H-terminated Si(100)-(2×1) (one H per dimer atom), band of the rock of CH2 bonded to C and N (mixed with the rock of CH3 bonded to C; 3 modes per cell) at the reacting site after the step Si-H* + Hf(NEtMe)4 → Si-Hf(NEtMe)3* + HNEtMe, 1.2 nm² per periodic cell / r2SCAN+rVV10 (remark: not checked against measurements; this method's intensities are noisy on Si and Ge, and weak ones by twofold or more; the product may have lower forms) / IR intensity per cell from the dynamic dipole normal to the surface 0.5 km/mol
SiO2(101) (α-cristobalite, 4.9 NH2/nm²), band of the rock of NH2 bonded to Si (mixed with the motion of the slab's own bonds; 3 modes per cell) at the reacting site before the step N-H* + Hf(NEtMe)4 → N-Hf(NEtMe)3* + HNEtMe, 1.6 nm² per periodic cell / r2SCAN+rVV10 (remark: not checked against measurements; one of several forms of this termination) / IR intensity per cell from the dynamic dipole normal to the surface 9.4 km/mol